DFT results

adsorbate-free Co (0001) facet, surface Co atom (bonded to H and 9 Co, and to P of the adsorbate; 0.1 Å above the adsorbate-free surface's top heavy atom) beside intact adsorbed PH3, θ = 1.19 nm⁻² by RPBE ΔSCF on r²SCAN+rVV10 geometries (remark: its lab check passed, but had no case like this; at best metastable, as a reacted form is lower; about the mean of a spin-split line) -> XPS chemical shift of Co 2p3/2 from the substrate component 0.03 eV